Ba2GaSnP (P21/m)
functional: HSE06 + SOC
σ/τ (undoped, 300 K): 0.027 ×10¹⁸ per Ω m s
σ/τ (undoped, 600 K): 0.75 ×10¹⁸ per Ω m s
σ/τ (undoped, 900 K): 2.7 ×10¹⁸ per Ω m s

Bi2Ba5O2 (P4/mmm)
functional: r2SCAN+rVV10
rms displacement of Ba along c at 298 K: 0.133 Å
Ba RMS displacement ⊥ c at 298 K: 0.133 Å
rms displacement of Bi along c at 298 K: 0.115 Å
Bi RMS displacement ⊥ c at 298 K: 0.120 Å
rms displacement of O along c at 298 K: 0.105 Å
O RMS displacement ⊥ c at 298 K: 0.126 Å